First-principles data

HSE06 + one-dimensional multiphonon theory run on indium gallium zinc oxide (InGaZnO4) in P2/m, #10, tin–vacancy complex (Sn_Ga–Va_Zn), ordered-cation model, N↑ − N↓ equivalent to 1 μB at q = 0 and 0 μB at q = -1 (remark: one charge is never the lowest (negative U); the carrier changes its orbital on the way; such values missed their lab check badly, and real capture can be far faster) finished: electron capture cross-section σn at room temperature via direct multiphonon emission, defect charge q = 0 before capture = 8.7e-18 cm², electron capture cross-section σn at 150 K via direct multiphonon emission, defect charge q = 0 before capture = 1.5e-18 cm², electron capture cross-section σn at 450 K via direct multiphonon emission, defect charge q = 0 before capture = 3.1e-17 cm², electron capture coefficient Cn at room temperature by direct multiphonon capture, initial charge state 0 = 2e-10 cm³/s, Eσ for electron capture near 300 K, initial charge state q = 0 = 0.08 eV